Relaxed structures from a DFT study of these cases:
- N on O's site with added H near the interface of amorphous SiO2 on amorphous InGaZnO4
- N on O's site near the interface of amorphous SiO2 on amorphous InGaZnO4

They can include metastable forms and reference structures, such as a clean host or a free molecule. Learned potentials proposed many of the starting structures, and made any amorphous part.

A periodic cell (Ga20HIn20NO149Si35Zn20, charge +5, net moment 1 μB), relaxed in r2SCAN:
246
Lattice="11 0 0 0 11 0 0 0 26.3236" pbc="T T T"
Si 9.326 10.173 0.134
O 4.74 10.284 0.054
O 7.668 10.117 0.238
O 6.706 1.908 0.487
Zn 0.412 5.756 0.496
O 1.578 7.446 0.517
Zn 8.751 2.18 0.629
O 9.923 0.599 0.669
O 4.609 3.697 0.659
O 1.964 10.315 0.68
Ga 6.216 0.181 0.779
O 2.078 2.4 0.768
In 5.358 5.801 0.859
O 9.476 6.039 0.908
O 9.979 9.049 1.13
O 6.446 7.692 1.254
In 0.9 0.823 1.59
Ga 0.816 8.692 1.736
In 8.559 7.577 1.78
Zn 2.909 3.754 2.017
O 0.988 4.669 2.073
O 9.035 3.154 2.257
Zn 5.253 8.869 2.447
O 3.275 8.678 2.601
O 6.054 10.697 2.553
O 4.384 5.495 2.664
Ga 10.713 3.531 2.853
O 0.021 7.47 2.983
O 0.82 10.133 3.046
O 0.506 1.922 3.308
O 5.91 2.737 3.252
Zn 7.819 2.402 3.51
O 3.24 0.611 3.649
Zn 3.78 7.108 3.646
O 8.225 8.491 3.597
Ga 5.515 4.472 3.738
Zn 0.792 5.858 3.697
O 7.065 5.494 3.8
Ga 2.536 9.892 3.78
Zn 7.523 10.221 3.897
O 2.922 3.558 4.009
In 5.199 1.002 4.105
O 8.596 0.765 4.249
O 5.307 8.169 4.375
O 10.473 4.434 4.479
O 2.396 6.292 4.686
In 10.03 8.129 4.717
In 10.672 0.595 4.768
Zn 6.932 7.291 4.778
Ga 2.599 1.997 4.885
In 8.513 4.835 5.163
O 2.646 9.067 5.447
O 6.286 10.796 5.404
O 7.358 3.019 5.545
O 4.911 4.664 5.529
Ga 3.037 4.81 5.606
O 8.574 6.87 5.747
O 1.544 0.848 5.776
O 10.531 9.786 5.777
O 4.257 1.957 5.987
O 0.203 6.915 6.004
Zn 5.078 9.283 6.045
Ga 1.976 7.443 6.269
O 9.996 1.768 6.415
Zn 10.772 3.553 6.364
In 7.92 1.089 6.471
Ga 5.736 3.282 6.473
O 1.809 3.657 6.456
In 1.948 10.331 7.113
O 9.307 4.689 7.159
H 6.886 5.4 7.245
O 3.154 6.176 7.152
O 6.088 7.899 7.154
Ga 9.951 6.496 7.375
O 4.099 10.21 7.598
O 6.061 1.879 7.714
Zn 9.995 9.666 7.651
O 8.117 10.381 7.67
Ga 4.421 1.03 7.794
O 6.447 4.709 7.766
Zn 4.849 6.665 7.933
O 1.704 8.415 7.903
Ga 7.464 8.68 8.113
Ga 1.93 3.183 8.215
O 9.185 7.961 8.243
Zn 10.256 1.422 8.436
O 0.377 10.807 8.462
O 2.854 1.676 8.626
O 8.399 2.08 8.55
O 0.308 5.946 8.602
O 0.227 3.086 8.848
Ga 7.85 3.863 8.811
In 2.047 6.872 9.257
O 2.567 4.556 9.43
Ga 6.804 1.399 9.549
O 5.048 0.612 9.733
N 3.866 4.177 9.715
Ga 10.622 4.632 9.676
O 4.129 7.345 9.714
O 8.841 5.077 9.765
O 6.781 8.951 9.823
In 4.694 9.505 9.829
Zn 0.902 9.707 10.077
O 6.711 3.188 10.209
In 3.179 1.203 10.779
O 3.772 3.432 10.845
O 2.8 10.153 10.754
O 6.318 5.925 10.918
O 1.343 7.983 10.935
O 10.304 10.441 10.89
O 7.608 0.615 11.021
In 8.362 9.628 11.109
O 0.364 5.039 11.318
Ga 8.1 5.87 11.319
O 9.79 2.551 11.367
Ga 4.937 6.953 11.433
Zn 1.847 3.849 11.615
Zn 5.529 4.237 11.663
O 9.025 7.414 11.705
Ga 10.637 1.013 11.818
O 1.359 1.862 11.79
In 7.828 2.522 11.99
O 4.799 8.708 12.006
In 0.207 6.997 12.369
O 8.21 4.528 12.552
O 4.286 5.685 12.619
Zn 10.172 4.063 12.678
O 5.897 2.714 12.833
In 2.709 9.079 12.783
O 3.619 1.235 12.857
O 7.705 9.484 13.119
O 9.921 0.245 13.425
O 2.194 7 13.372
O 5.983 0.167 13.525
O 2.331 4.208 13.455
Si 5.052 1.489 13.558
O 10.543 8.578 13.645
Ga 5.809 9.243 13.562
Zn 8.66 7.897 13.658
O 1.386 10.474 13.679
Si 3.068 5.647 13.758
O 10.391 5.693 13.785
Zn 7.944 0.192 14.044
In 1.918 2.058 14.003
O 10.812 2.761 14.063
Si 10.87 10.08 14.126
O 6.403 7.561 14.15
O 8.142 2.154 14.427
O 4.093 9.365 14.479
O 4.805 2.061 15.023
Si 9.601 2.646 15.119
In 6.436 3.228 15.349
O 6.372 5.169 15.288
Si 9.776 5.608 15.263
O 3.539 5.667 15.317
O 8.541 6.714 15.291
Si 6.856 6.661 15.415
O 9.157 4.136 15.62
O 10.413 10.162 15.694
O 1.997 2.15 15.986
Si 4.065 9.809 16.067
O 9.91 1.667 16.348
O 10.936 5.93 16.288
O 5.483 10.593 16.267
O 2.783 10.693 16.431
O 7.97 10.963 16.428
Si 9.602 0.114 16.715
O 6.494 7.376 16.808
Si 3.6 5.184 16.879
O 4.54 3.837 16.986
Si 2.427 1.126 17.134
O 4.134 8.561 17.063
Si 6.559 0.267 17.236
O 6.311 1.93 17.295
O 2.102 4.929 17.439
Si 0.625 5.569 17.691
Si 5.202 7.577 17.774
O 4.385 6.19 17.878
O 3.759 1.542 18.004
Si 4.924 2.627 17.994
O 1.256 0.993 18.229
O 9.94 10.801 18.239
O 0.741 7.013 18.387
O 10.66 4.579 18.537
O 6.5 10.72 18.738
Si 10.932 0.773 19.113
O 5.814 8.189 19.152
O 10.056 2.12 19.334
O 5.384 3.173 19.431
O 2.726 8.098 19.719
Si 10.351 3.628 19.813
Si 1.268 7.405 19.841
Si 5.927 9.666 19.849
O 4.42 10.012 20.328
O 3.12 4.027 20.375
O 0.327 0.102 20.509
O 0.273 8.457 20.556
O 0.658 3.526 20.74
Si 4.689 3.917 20.693
O 9.127 4.21 20.745
O 1.389 6.057 20.719
O 5.222 5.435 20.899
Si 3.423 8.9 20.943
Si 1.802 4.563 21.127
O 6.813 9.774 21.19
Si 0.698 9.797 21.371
O 2.272 9.693 21.752
O 4.154 7.771 21.87
O 4.927 3.073 22.049
Si 5.045 6.454 22.142
Si 8.82 4.031 22.321
O 6.539 6.951 22.477
O 7.489 3.173 22.59
O 2.008 4.582 22.723
Si 6.816 10.428 22.692
O 6.114 0.884 22.756
O 10.909 9.866 22.76
Si 6.086 2.467 22.993
O 10.127 3.393 23.025
O 8.944 8.106 22.989
O 8.39 10.691 23.018
O 8.594 5.46 23.182
Si 7.882 6.956 23.319
O 4.403 5.595 23.403
Si 9.489 9.589 23.408
O 6.154 9.456 23.789
Si 2.956 5.03 23.922
O 5.732 2.806 24.558
Si 10.564 3.376 24.579
O 2.313 6.307 24.716
O 0.742 2.301 24.849
O 2.985 3.703 24.888
O 7.535 7 24.934
O 2.876 9.048 25.024
O 9.752 9.697 25.002
O 3 0.909 25.154
O 10.873 4.874 25.161
O 9.134 3.085 25.353
Si 2.258 2.356 25.45
In 8.67 5.21 25.54
In 6.084 8.52 25.547
Si 2.749 7.544 25.656
Si 3.135 10.437 25.86
Si 5.89 3.189 26.115
O 4.318 7.246 26.093
O 6.82 4.551 26.295

A periodic cell (Ga20HIn20NO149Si35Zn20, charge +5, net moment 1 μB), relaxed in r2SCAN:
246
Lattice="11 0 0 0 11 0 0 0 26.3236" pbc="T T T"
Si 9.316 10.19 0.138
O 4.727 10.299 0.063
O 7.657 10.136 0.241
O 6.694 1.926 0.482
Zn 0.4 5.773 0.521
O 1.572 7.459 0.52
Zn 8.733 2.197 0.628
O 4.598 3.715 0.643
O 9.91 0.62 0.668
O 1.941 10.342 0.687
Ga 6.203 0.202 0.779
O 2.067 2.429 0.781
In 5.354 5.813 0.854
O 9.464 6.055 0.924
O 9.973 9.071 1.134
O 6.45 7.704 1.258
In 0.876 0.857 1.6
Ga 0.82 8.723 1.733
In 8.567 7.596 1.812
Zn 2.89 3.787 2.029
O 0.958 4.692 2.106
O 9.007 3.168 2.252
Zn 5.251 8.893 2.441
O 3.256 8.71 2.577
O 6.036 10.731 2.554
O 4.375 5.497 2.655
Ga 10.667 3.564 2.876
O 0.002 7.504 2.977
O 0.814 10.164 3.057
O 0.474 1.954 3.32
O 5.903 2.79 3.258
Zn 7.816 2.448 3.542
Zn 3.764 7.125 3.599
O 8.229 8.533 3.618
O 3.239 0.647 3.668
Zn 0.728 5.886 3.733
Ga 5.515 4.519 3.764
Ga 2.541 9.925 3.767
O 7.048 5.55 3.871
Zn 7.496 10.254 3.896
O 2.911 3.574 4.019
In 5.2 1.056 4.111
O 8.582 0.787 4.269
O 5.291 8.175 4.338
O 10.389 4.465 4.499
O 2.383 6.318 4.647
In 10.05 8.179 4.722
In 10.66 0.623 4.783
Zn 6.946 7.368 4.832
Ga 2.601 2.018 4.908
In 8.424 4.883 5.297
O 2.683 9.107 5.436
O 6.248 10.811 5.396
O 7.327 3.023 5.561
O 4.877 4.72 5.552
Ga 2.987 4.824 5.572
O 1.53 0.89 5.801
O 8.627 6.933 5.77
O 10.592 9.813 5.807
O 4.252 2.008 6.019
O 0.239 6.936 5.983
Zn 5.008 9.294 6.01
Ga 2.014 7.475 6.239
Zn 10.749 3.567 6.327
O 9.975 1.785 6.437
In 7.894 1.097 6.474
O 1.773 3.679 6.454
Ga 5.735 3.325 6.554
O 6.11 7.918 7.026
O 3.212 6.212 7.1
In 1.909 10.348 7.11
O 9.338 4.711 7.213
Zn 5.168 6.241 7.304
Ga 9.984 6.542 7.361
O 4.074 10.2 7.605
O 8.119 10.379 7.641
O 6.07 1.802 7.718
O 6.372 4.687 7.735
Zn 9.991 9.691 7.671
Ga 4.408 1.014 7.789
O 1.705 8.428 7.882
Ga 7.463 8.667 8.043
Ga 1.916 3.164 8.201
O 9.194 7.978 8.262
Zn 10.225 1.456 8.448
O 0.362 10.83 8.495
O 2.844 1.664 8.619
O 8.373 2.146 8.573
O 0.343 5.974 8.587
Ga 7.794 3.939 8.71
O 0.241 3.079 8.904
In 2.151 6.861 9.178
O 2.607 4.564 9.362
Ga 6.768 1.438 9.537
Ga 10.616 4.665 9.623
O 5.021 0.587 9.748
N 3.849 4.191 9.772
O 8.815 5.072 9.77
O 4.13 7.333 9.797
O 6.775 8.912 9.764
In 4.677 9.454 9.765
H 6.254 6.028 9.9
Zn 0.872 9.651 10.067
O 6.665 3.233 10.244
In 3.162 1.153 10.768
O 2.783 10.109 10.767
O 3.653 3.384 10.868
O 6.34 6.025 10.867
O 1.337 7.931 10.881
O 10.278 10.391 10.912
O 7.577 0.612 10.987
In 8.317 9.619 11.071
O 0.325 4.998 11.307
O 9.774 2.508 11.424
Ga 8.206 5.833 11.356
Ga 4.789 6.961 11.492
Zn 1.758 3.772 11.633
Zn 5.431 4.099 11.65
O 9.049 7.399 11.718
Ga 10.619 0.959 11.833
O 1.345 1.791 11.816
In 7.807 2.498 11.98
O 4.821 8.71 12.046
In 0.263 6.967 12.349
O 8.156 4.515 12.578
O 4.398 5.584 12.638
Zn 10.16 4.024 12.692
In 2.739 9.12 12.79
O 3.627 1.154 12.859
O 5.893 2.654 12.864
O 7.725 9.456 13.111
O 2.302 6.947 13.287
O 2.362 4.158 13.441
O 9.934 0.203 13.459
O 6.006 0.125 13.568
Si 5.047 1.425 13.58
Ga 5.833 9.208 13.591
Si 3.115 5.579 13.748
Zn 8.716 7.9 13.662
O 10.614 8.541 13.663
O 1.407 10.479 13.734
O 10.406 5.67 13.764
In 1.916 1.968 14.014
Zn 7.965 0.166 14.061
O 10.826 2.734 14.076
O 6.413 7.514 14.145
Si 10.891 10.05 14.161
O 8.149 2.139 14.44
O 4.101 9.344 14.505
O 4.786 2.016 15.035
Si 9.611 2.626 15.13
In 6.418 3.193 15.348
O 6.412 5.138 15.333
O 3.568 5.63 15.307
Si 9.805 5.591 15.254
O 8.571 6.7 15.279
Si 6.886 6.636 15.42
O 9.19 4.124 15.623
O 10.418 10.12 15.723
O 2.002 2.116 15.994
Si 4.072 9.784 16.093
O 10.975 5.919 16.266
O 5.488 10.568 16.293
O 9.921 1.64 16.354
O 7.977 10.942 16.434
O 2.788 10.664 16.463
Si 9.608 0.091 16.731
O 6.524 7.375 16.801
Si 3.625 5.163 16.879
O 4.546 3.804 16.979
O 4.147 8.528 17.078
Si 6.569 0.247 17.25
Si 2.432 1.103 17.154
O 6.315 1.908 17.303
O 2.125 4.934 17.442
Si 0.643 5.568 17.684
Si 5.235 7.556 17.776
O 4.432 6.16 17.869
O 3.762 1.525 18.022
Si 4.93 2.607 18.004
O 1.258 0.978 18.245
O 9.938 10.793 18.26
O 0.74 7.015 18.375
O 10.676 4.576 18.528
O 6.525 10.704 18.751
Si 10.929 0.772 19.128
O 5.841 8.17 19.155
O 10.058 2.125 19.332
O 5.388 3.173 19.432
O 2.727 8.088 19.712
Si 10.36 3.632 19.811
Si 1.263 7.407 19.833
Si 5.941 9.648 19.856
O 4.428 9.996 20.311
O 3.127 4.044 20.373
O 0.315 0.111 20.53
O 0.274 8.465 20.545
O 0.669 3.522 20.735
Si 4.695 3.923 20.693
O 9.141 4.221 20.743
O 1.372 6.057 20.707
O 5.235 5.437 20.901
Si 3.425 8.894 20.934
Si 1.804 4.569 21.125
O 6.813 9.763 21.202
Si 0.7 9.797 21.375
O 2.278 9.695 21.739
O 4.151 7.768 21.865
O 4.929 3.074 22.046
Si 5.048 6.456 22.144
Si 8.826 4.043 22.32
O 6.537 6.964 22.48
O 7.495 3.182 22.579
O 2.008 4.601 22.719
Si 6.826 10.434 22.697
O 6.125 0.892 22.75
O 10.922 9.852 22.771
Si 6.094 2.475 22.988
O 10.134 3.412 23.03
O 8.945 8.114 22.991
O 8.403 10.7 23.006
O 8.593 5.471 23.178
Si 7.882 6.965 23.321
O 4.405 5.598 23.403
Si 9.493 9.594 23.412
O 6.166 9.472 23.802
Si 2.953 5.045 23.922
O 5.735 2.819 24.55
Si 10.558 3.395 24.589
O 2.314 6.327 24.711
O 0.733 2.317 24.863
O 2.974 3.719 24.888
O 7.536 7.009 24.934
O 2.861 9.068 25.035
O 9.742 9.712 25.005
O 2.991 0.93 25.17
O 10.868 4.891 25.177
O 9.124 3.104 25.352
Si 2.249 2.377 25.463
In 8.666 5.229 25.552
In 6.092 8.534 25.559
Si 2.744 7.561 25.66
Si 3.121 10.456 25.873
Si 5.882 3.205 26.108
O 4.314 7.266 26.097
O 6.814 4.566 26.291

A periodic cell (Ga20HIn20NO149Si35Zn20, charge +5, net moment 1 μB), relaxed in r2SCAN:
246
Lattice="11 0 0 0 11 0 0 0 26.3236" pbc="T T T"
O 4.722 10.302 0.046
Si 9.301 10.171 0.134
O 7.641 10.131 0.222
O 6.684 1.923 0.491
Zn 0.396 5.771 0.508
O 1.558 7.465 0.52
Zn 8.726 2.182 0.63
O 9.898 0.603 0.653
O 4.578 3.712 0.655
O 1.942 10.339 0.683
Ga 6.193 0.197 0.777
O 2.062 2.422 0.768
In 5.339 5.818 0.853
O 9.461 6.052 0.92
O 9.95 9.059 1.145
O 6.444 7.701 1.259
In 0.869 0.852 1.578
Ga 0.796 8.714 1.74
In 8.554 7.569 1.837
Zn 2.893 3.77 2.021
O 0.966 4.694 2.088
O 9.013 3.172 2.24
Zn 5.258 8.879 2.454
O 6.042 10.716 2.548
O 3.269 8.693 2.584
O 4.388 5.505 2.663
Ga 10.672 3.569 2.863
O 0.005 7.497 2.994
O 0.816 10.161 3.054
O 5.912 2.78 3.24
O 0.473 1.952 3.29
Zn 7.829 2.446 3.533
Zn 3.777 7.12 3.629
O 8.233 8.509 3.639
O 3.256 0.63 3.656
Ga 5.543 4.516 3.746
Zn 0.763 5.879 3.716
Ga 2.547 9.913 3.762
O 7.073 5.558 3.862
Zn 7.509 10.236 3.882
O 2.886 3.569 4.005
In 5.217 1.046 4.106
O 8.596 0.77 4.241
O 5.3 8.177 4.357
O 10.404 4.482 4.482
In 10.678 0.607 4.745
O 2.391 6.311 4.672
In 10.058 8.16 4.747
Ga 2.617 2.008 4.887
Zn 6.941 7.353 4.87
In 8.438 4.888 5.3
O 2.659 9.088 5.436
O 6.273 10.799 5.385
O 7.36 3.019 5.524
O 4.889 4.685 5.513
Ga 3.022 4.816 5.572
O 1.544 0.881 5.777
O 8.63 6.933 5.806
O 10.564 9.82 5.814
O 4.258 1.996 5.999
O 0.25 6.948 6.031
Zn 5.037 9.291 6.023
Zn 10.78 3.579 6.295
Ga 2.035 7.455 6.275
In 7.929 1.087 6.437
O 10.012 1.796 6.377
Ga 5.763 3.322 6.518
O 1.794 3.691 6.456
O 3.241 6.2 7.132
O 6.103 7.911 7.063
In 1.911 10.337 7.082
O 9.367 4.71 7.212
Ga 9.99 6.548 7.398
Zn 5.185 6.243 7.518
O 4.075 10.213 7.588
O 6.102 1.778 7.658
O 6.409 4.674 7.676
Zn 9.969 9.72 7.68
O 8.085 10.394 7.693
Ga 4.428 1.025 7.77
O 1.74 8.438 7.925
Ga 7.458 8.653 8.071
Ga 1.938 3.189 8.2
O 9.203 8 8.289
Zn 10.272 1.48 8.387
O 8.428 2.134 8.476
O 0.379 10.844 8.47
O 2.9 1.718 8.64
O 0.34 6.005 8.643
Ga 7.843 3.95 8.651
O 0.266 3.094 8.893
In 2.16 6.865 9.218
Ga 6.864 1.364 9.435
O 2.585 4.583 9.399
Ga 10.627 4.657 9.65
O 5.072 0.59 9.72
N 3.849 4.236 9.748
In 4.678 9.47 9.733
O 8.833 5.063 9.765
O 4.147 7.333 9.798
O 6.763 8.874 9.793
Zn 0.933 9.658 10.019
O 6.771 3.149 10.119
O 2.814 10.153 10.736
In 3.231 1.195 10.766
O 7.659 0.575 10.915
O 3.72 3.487 10.898
O 10.338 10.332 10.912
O 1.393 7.968 10.955
In 8.359 9.573 11.039
O 6.313 5.859 11.087
O 0.355 5.015 11.324
Ga 8.138 5.802 11.34
O 9.846 2.487 11.366
Zn 5.604 4.078 11.387
Ga 4.989 6.999 11.423
Zn 1.808 3.812 11.659
O 9.016 7.37 11.733
Ga 10.668 0.933 11.772
O 1.387 1.815 11.808
In 7.872 2.465 11.896
O 4.822 8.717 12.04
In 0.189 6.987 12.335
O 8.262 4.444 12.545
O 5.937 2.702 12.731
Zn 10.2 4.014 12.676
In 2.704 9.078 12.721
O 3.66 1.238 12.858
O 4.444 5.839 13.014
O 7.697 9.471 13.056
O 9.947 0.235 13.418
O 2.177 6.978 13.362
O 6.023 0.209 13.539
Si 5.096 1.539 13.536
O 2.369 4.221 13.476
H 5.229 5.661 13.615
Ga 5.793 9.318 13.567
Zn 8.665 7.925 13.674
O 10.554 8.561 13.662
O 1.398 10.473 13.696
O 10.388 5.679 13.782
Si 2.971 5.663 13.913
Zn 7.983 0.178 13.981
In 1.911 1.937 13.988
O 10.844 2.776 14.106
Si 10.879 10.068 14.133
O 8.165 2.121 14.411
O 6.386 7.743 14.367
O 4.057 9.441 14.452
O 6.285 5.231 14.903
O 4.877 2.174 14.981
Si 9.603 2.625 15.116
Si 9.759 5.576 15.248
In 6.538 3.291 15.307
O 8.519 6.679 15.289
Si 6.843 6.646 15.436
O 3.401 5.707 15.47
O 9.076 4.115 15.596
O 10.407 10.162 15.695
O 2.042 2.06 15.96
Si 4.088 9.797 16.056
O 10.92 5.845 16.287
O 5.469 10.647 16.252
O 9.911 1.669 16.363
O 7.973 10.959 16.448
O 2.797 10.608 16.549
Si 9.602 0.113 16.725
O 4.283 8.48 16.938
O 4.557 3.899 17.024
Si 3.513 5.173 17.014
O 6.49 6.991 16.956
Si 6.556 0.298 17.226
Si 2.45 1.087 17.16
O 6.335 1.969 17.275
O 2.025 4.835 17.55
Si 0.559 5.531 17.728
Si 5.197 7.49 17.822
O 3.789 1.557 17.985
Si 4.948 2.648 17.987
O 4.227 6.213 18.027
O 9.968 10.794 18.24
O 1.273 1.022 18.256
O 0.698 7.001 18.366
O 10.55 4.585 18.562
O 6.475 10.744 18.725
Si 10.943 0.772 19.126
O 5.822 8.202 19.139
O 10.045 2.104 19.354
O 5.393 3.161 19.44
O 2.69 8.144 19.666
Si 10.304 3.617 19.839
Si 1.252 7.412 19.81
Si 5.912 9.684 19.837
O 4.399 10.018 20.302
O 3.111 3.989 20.382
O 0.328 0.09 20.518
O 0.254 8.443 20.551
O 0.633 3.551 20.733
Si 4.683 3.895 20.701
O 1.426 6.061 20.669
O 9.078 4.181 20.769
O 5.21 5.416 20.895
Si 3.402 8.902 20.913
Si 1.798 4.566 21.114
O 6.792 9.79 21.179
Si 0.683 9.778 21.376
O 4.138 7.757 21.812
O 2.259 9.672 21.752
O 4.915 3.057 22.058
Si 5.029 6.449 22.126
Si 8.791 4.019 22.35
O 6.521 6.947 22.459
O 7.471 3.152 22.628
O 1.984 4.615 22.711
Si 6.8 10.418 22.694
O 6.092 0.87 22.78
O 10.893 9.845 22.763
Si 6.063 2.453 23.016
O 10.114 3.398 23.036
O 8.924 8.094 22.986
O 8.376 10.679 23.015
O 8.564 5.453 23.193
Si 7.854 6.951 23.32
O 4.38 5.608 23.392
Si 9.47 9.573 23.412
O 6.143 9.428 23.775
Si 2.931 5.051 23.916
O 5.693 2.802 24.572
Si 10.545 3.39 24.593
O 2.297 6.328 24.716
O 0.722 2.312 24.859
O 2.959 3.72 24.875
O 7.506 6.999 24.931
O 2.851 9.067 25.026
O 9.729 9.678 25.006
O 2.981 0.927 25.153
O 10.856 4.888 25.171
O 9.114 3.102 25.36
Si 2.241 2.374 25.451
In 8.649 5.224 25.559
In 6.081 8.536 25.56
Si 2.73 7.564 25.66
Si 3.114 10.456 25.862
Si 5.862 3.199 26.124
O 4.3 7.268 26.095
O 6.794 4.561 26.294

A periodic cell (Ga20HIn20NO149Si35Zn20, charge +5, net moment 1 μB), relaxed in r2SCAN:
246
Lattice="11 0 0 0 11 0 0 0 26.3236" pbc="T T T"
Si 9.317 10.16 0.126
O 4.723 10.289 0.052
O 7.655 10.113 0.212
O 6.703 1.908 0.498
Zn 0.397 5.765 0.506
O 1.56 7.453 0.51
Zn 8.745 2.175 0.631
O 9.906 0.593 0.65
O 4.591 3.691 0.652
O 1.946 10.325 0.682
Ga 6.206 0.181 0.767
O 2.063 2.416 0.774
In 5.329 5.798 0.848
O 9.465 6.042 0.92
O 9.964 9.046 1.133
O 6.434 7.685 1.251
In 0.876 0.836 1.576
Ga 0.817 8.702 1.74
In 8.549 7.567 1.812
Zn 2.873 3.774 2.042
O 0.964 4.69 2.083
O 9.013 3.185 2.234
Zn 5.23 8.871 2.44
O 6.034 10.701 2.534
O 4.348 5.479 2.645
O 3.237 8.678 2.581
Ga 10.68 3.56 2.863
O 0.014 7.483 2.979
O 0.81 10.148 3.057
O 5.891 2.773 3.224
O 0.457 1.934 3.272
Zn 7.811 2.436 3.498
O 3.249 0.62 3.648
Zn 3.757 7.103 3.627
O 8.229 8.504 3.613
Ga 5.533 4.514 3.722
Zn 0.762 5.871 3.728
O 7.062 5.555 3.816
Ga 2.537 9.904 3.773
Zn 7.499 10.226 3.864
O 2.808 3.557 4.034
In 5.209 1.035 4.095
O 8.582 0.768 4.216
O 5.286 8.162 4.333
O 10.433 4.461 4.492
In 10.669 0.604 4.731
O 2.387 6.295 4.685
In 10.058 8.166 4.714
Zn 6.934 7.352 4.837
Ga 2.611 1.981 4.906
In 8.458 4.87 5.224
O 2.677 9.064 5.436
O 6.265 10.783 5.363
O 7.356 3.022 5.487
O 4.868 4.687 5.477
Ga 2.993 4.786 5.593
O 1.535 0.831 5.755
O 8.623 6.913 5.757
O 10.505 9.824 5.803
O 4.242 2.004 5.984
O 0.232 6.951 6.003
Zn 4.989 9.31 5.999
O 10.014 1.812 6.347
Ga 2.025 7.424 6.29
In 7.933 1.094 6.396
Zn 10.839 3.582 6.354
Ga 5.752 3.329 6.477
O 1.816 3.72 6.585
O 6.074 7.951 7.033
O 3.232 6.149 7.139
In 1.901 10.3 7.083
O 9.325 4.7 7.169
Ga 9.931 6.576 7.347
Zn 5.173 6.258 7.402
O 6.094 1.778 7.596
O 6.418 4.708 7.595
O 4.038 10.275 7.577
Zn 9.94 9.732 7.676
O 8.061 10.454 7.712
Ga 4.375 1.095 7.795
O 1.759 8.396 7.919
Ga 7.407 8.713 8.054
O 9.13 8.021 8.242
Zn 10.333 1.503 8.338
O 8.452 2.143 8.45
Ga 2.018 3.45 8.414
Ga 7.909 3.968 8.479
O 0.374 10.824 8.456
O 0.228 6.089 8.623
O 2.913 1.864 8.71
O 0.242 3.141 8.889
In 2.121 6.794 9.241
Ga 6.863 1.363 9.337
Ga 10.629 4.71 9.641
O 5.062 0.624 9.688
O 2.408 4.7 9.721
O 8.806 5.039 9.72
O 4.086 7.428 9.746
In 4.642 9.523 9.707
O 6.747 8.983 9.773
O 6.696 3.22 9.943
N 4.866 3.836 9.973
Zn 0.899 9.712 10.068
H 6.029 5.325 10.269
O 6.338 6.131 10.74
In 3.203 1.248 10.786
O 2.793 10.217 10.753
O 7.606 0.691 10.904
O 4.333 3.318 10.899
O 10.299 10.502 10.885
O 1.371 8.019 10.972
In 8.334 9.694 11.007
Ga 8.178 5.979 11.154
O 0.152 5.117 11.38
Ga 4.814 7.016 11.371
O 9.688 2.619 11.523
Zn 1.823 4.048 11.453
In 7.666 2.661 11.732
O 8.995 7.509 11.667
Ga 10.622 1.083 11.793
O 1.346 1.98 11.771
O 4.814 8.745 12.02
In 0.181 7.049 12.37
O 7.948 4.707 12.473
Zn 10.097 4.1 12.733
In 2.709 9.114 12.712
O 4.448 5.847 12.786
O 3.653 1.391 12.88
O 5.967 2.86 12.915
O 7.678 9.563 13.039
Zn 6.089 4.847 13.125
O 2.389 4.29 13.303
O 9.96 0.311 13.426
O 2.205 7.022 13.377
O 5.991 0.285 13.499
Ga 5.815 9.34 13.524
Si 5.089 1.631 13.594
Zn 8.61 7.965 13.649
O 10.484 8.603 13.659
O 1.39 10.451 13.658
Zn 7.972 0.331 13.835
Si 3.081 5.7 13.775
O 10.223 5.752 13.787
In 1.915 2.19 13.934
O 10.824 2.878 14.148
Si 10.871 10.108 14.117
O 6.505 7.639 14.21
O 8.165 2.175 14.544
O 4.132 9.426 14.464
O 4.874 2.171 15.078
O 6.435 5.154 15.068
Si 9.622 2.671 15.194
O 3.528 5.606 15.343
Si 9.755 5.629 15.317
O 8.547 6.745 15.447
Si 6.886 6.676 15.452
In 6.567 3.18 15.595
O 9.111 4.161 15.703
O 10.421 10.194 15.687
O 2.062 2.198 15.922
Si 4.096 9.859 16.05
O 0.006 5.869 16.254
O 5.509 10.645 16.288
O 9.958 1.686 16.409
O 2.811 10.732 16.43
O 8.001 10.977 16.541
Si 9.631 0.123 16.743
Si 3.573 5.157 16.922
O 6.402 7.171 16.88
O 4.164 8.587 17.019
Si 2.443 1.18 17.091
O 4.654 3.906 17.067
Si 6.585 0.26 17.297
O 6.346 1.939 17.402
O 2.088 4.812 17.457
Si 0.635 5.519 17.695
Si 5.122 7.564 17.811
O 4.22 6.235 17.937
O 3.757 1.596 17.993
Si 4.938 2.645 18.068
O 1.267 1.08 18.182
O 10.02 10.781 18.251
O 0.787 6.973 18.359
O 10.625 4.574 18.537
O 6.466 10.715 18.79
Si 10.982 0.792 19.104
O 5.771 8.188 19.161
O 10.062 2.108 19.35
O 5.386 3.152 19.513
O 2.726 8.106 19.721
Si 10.334 3.622 19.825
Si 1.268 7.409 19.822
Si 5.897 9.653 19.89
O 3.111 4.046 20.385
O 4.397 10.009 20.377
O 0.427 0.126 20.486
O 0.262 8.477 20.498
O 0.649 3.545 20.739
O 9.103 4.194 20.747
O 1.371 6.075 20.721
Si 4.669 3.917 20.751
O 5.222 5.427 20.931
Si 3.403 8.883 20.976
Si 1.788 4.582 21.136
O 6.796 9.742 21.218
Si 0.69 9.796 21.352
O 2.243 9.644 21.794
O 4.136 7.75 21.886
O 4.88 3.073 22.105
Si 5.04 6.448 22.174
Si 8.796 4.019 22.328
O 6.529 6.96 22.491
O 7.46 3.165 22.584
O 6.085 0.875 22.741
O 1.999 4.6 22.726
O 10.855 9.888 22.708
Si 6.782 10.415 22.715
Si 6.065 2.454 23.012
O 10.109 3.386 23.025
O 8.934 8.1 22.984
O 8.349 10.682 23.056
O 8.576 5.451 23.176
Si 7.878 6.948 23.328
O 4.4 5.591 23.429
Si 9.466 9.585 23.409
O 6.1 9.453 23.803
Si 2.941 5.039 23.935
O 5.728 2.78 24.576
Si 10.547 3.38 24.582
O 2.295 6.323 24.708
O 0.729 2.309 24.851
O 2.968 3.712 24.892
O 7.536 6.997 24.939
O 2.854 9.06 25.023
O 9.764 9.683 24.995
O 2.984 0.919 25.158
O 10.854 4.878 25.163
O 9.117 3.086 25.35
Si 2.244 2.366 25.459
In 8.657 5.208 25.563
In 6.081 8.517 25.563
Si 2.731 7.557 25.654
Si 3.119 10.446 25.863
Si 5.88 3.183 26.129
O 4.299 7.253 26.088
O 6.802 4.553 26.295
